DFT results

formula; symmetry; system; functional; remark; minimum principal component of the elastic dipole tensor for q = 0 (positive = expansive) [eV]; P2 (q = 0), elastic dipole tensor eigenvalue with P1 ≤ P2 ≤ P3 (positive for expansion) [eV]; elastic dipole tensor, max. principal value (q = 0, > 0 for expansion) [eV]
4H-carborundum; P6₃mc; B_C-S_C pair, lowest-energy structure taken separately for each charge; DFT-HSE06; not checked against measurements; 20.0; 21.8; 23.3
α-aluminium oxide; R3̄c; Ca_Al-Zn_Al pair, lowest-energy structure taken separately for each charge; DD-r²SCAN; not checked against measurements; 25.8; 28.3; 38.9